Simulation summary

rev-vdW-DF2 gives Ir(100) with adsorbed SiHOC(CF3)(CHC(CF3)(O)) a closest O(ads)–Ir(surf) contact of 2.03 angstrom, a closest C(ads)–Ir(surf) contact of 2.13 angstrom, a closest Si(ads)–Ir(surf) contact of 2.35 angstrom, a longest oxygen-carbon bond length in the adsorbate of 1.39 angstrom, a longest intra-adsorbate C-C bond length of 1.55 angstrom and an intra-adsorbate O–Si bond length of 1.68 angstrom.